Computed values

When YbTaO2N (Pnma) is calculated with r²SCAN (remark: the magnetic order is undecided), the magnetization M is 0.02 μB per atom.

We ran r2SCAN+U on Ba2NiCrO6 (Fm-3m) and found that its magnetization M is 0.00 μB per atom.

When LaBC2N2 (C2/m) is calculated with r²SCAN, the magnetization M is 0.00 μB per atom.

We ran r²SCAN on CsPb3 (Fm-3m) and found that its magnetization M is 0.00 μB per atom.

We ran r2SCAN+rVV10 on Bi2InTe3Cl3 (R-3) and found that its magnetization M is 0.00 μB per atom.

When PdPt3S4 (Cmmm) is calculated with HSEsol, the magnetization M is 0.00 μB per atom.

When LiMnVI6 (P312) is calculated with r2SCAN+U+rVV10 (remark: the magnetic order is undecided), the magnetization M is 0.78 μB per atom.

When LaMnSiN (P4/nmm) is calculated with r²SCAN, the magnetization M is 0.00 μB per atom.

When Ra2CdWO6 (P-3m1) is calculated with r2SCANh, the magnetization M is 0.00 μB per atom.

When TlBiO2 (P2_1/m) is calculated with r2SCAN+rVV10, the magnetization M is 0.00 μB per atom.

We ran r2SCANh on LiCuMgS2 (P2/m) and found that its magnetization M is 0.00 μB per atom.

When Sc4CuSb4 (P-43m) is calculated with r²SCAN, the magnetization M is 0.00 μB per atom.

When Fe3Ir (P4/mmm) is calculated with r²SCAN, the magnetization M is 2.38 μB per atom.

When LuWN3 (Pna2_1) is calculated with r²SCAN, the magnetization M is 0.00 μB per atom.

When BiSn4AsTe4 (R-3m) is calculated with r2SCAN+rVV10, the magnetization M is 0.00 μB per atom.

When RbHoSe2 (R-3m) is calculated with r2SCAN+rVV10 (remark: 4f moments left out), the magnetization M is 0.00 μB per atom.